Calculated properties

ordered InTe0.5Se2.5 [P1]; r2SCAN+rVV10; volume 29 Å³/atom
MgB3N3Se [P-3]; r2SCAN; volume 14 Å³/atom
LaMo2O6 [C2/m]; r2SCAN+U (remark: not an altermagnet); spin polarisation of a current along its best direction 0.00 %; largest altermagnetic splitting 0.00 eV; mean altermagnetic splitting 0.000 eV
LaBiZnO4 [P21/c], no spin; r2SCAN+rVV10; formation energy -2.3 eV/atom